{"formula": "RhIn₇Ag₈Te₈Se₈", "sg": "C2, #5", "case": "(100) surface", "xc": "r²SCAN+rVV10", "surface energy σ [J m⁻²]": 0.44}
{"formula": "GaInAsP", "sg": "R3m, #160", "case": "(112̄0) surface", "xc": "r2SCAN meta-GGA", "surface energy σ [J m⁻²]": 0.55}
{"formula": "NbBrCl₄", "sg": "P1̄, #2", "case": "(010) surface", "xc": "r²SCAN+rVV10", "surface energy σ [J m⁻²]": 0.13}
{"formula": "Rh₂Y", "sg": "P6₃/mmc, #194", "case": "(0001) surface", "xc": "r²SCAN+rVV10", "surface energy σ [J m⁻²]": 2.16}
{"formula": "MgGa2SnN4", "sg": "Pmn21", "case": "(210) surface", "xc": "r2SCAN meta-GGA", "surface energy σ [J m⁻²]": 1.72}
{"formula": "Ca₃Li₄Si₂N₆", "sg": "C2/m, #12", "case": "(100) surface", "xc": "r2SCAN meta-GGA", "surface energy σ [J m⁻²]": 1.33}
{"formula": "orthorhombic magnesium tin nitride", "case": "(010) surface", "xc": "r²SCAN+rVV10", "surface energy σ [J m⁻²]": 1.94}
{"formula": "C₆H₈N₄S", "sg": "C2/c, #15", "case": "(110) surface", "xc": "r²SCAN+rVV10", "surface energy σ [J m⁻²]": 0.15}
{"formula": "Cr3GeN", "sg": "P-421m", "case": "(210) surface", "xc": "GGA-PBEsol", "surface energy σ [J m⁻²]": 2.22}
{"formula": "WTa₆", "sg": "R3̄, #148", "case": "(325̄1) surface", "xc": "GGA-PBEsol", "surface energy σ [J m⁻²]": 2.96}
{"formula": "Ti4Cd2N", "sg": "Fd-3m", "case": "(100) surface", "xc": "r2SCAN meta-GGA", "surface energy σ [J m⁻²]": 1.30}
{"formula": "CuSbSe", "sg": "Pnma, #62", "case": "(201) surface", "xc": "r²SCAN+rVV10", "surface energy σ [J m⁻²]": 0.50}
{"formula": "CuCr2Te4", "sg": "Fd-3m", "case": "(111) surface", "xc": "r2SCAN meta-GGA", "surface energy σ [J m⁻²]": 0.63}
{"formula": "SnZnAsP", "sg": "I2₁2₁2₁, #24", "case": "(001) surface", "xc": "r2SCAN meta-GGA", "surface energy σ [J m⁻²]": 0.74}
{"formula": "fluorite-type Sn₂Pt", "sg": "Fm3̄m, #225", "case": "(110) surface", "xc": "DFT-LDA", "surface energy σ [J m⁻²]": 0.81}
{"formula": "Sn₂MgCa₃O₈", "sg": "C2/c, #15", "case": "(100) surface", "xc": "r2SCAN meta-GGA", "remark": "perhaps lowered by a distortion", "surface energy σ [J m⁻²]": 1.07}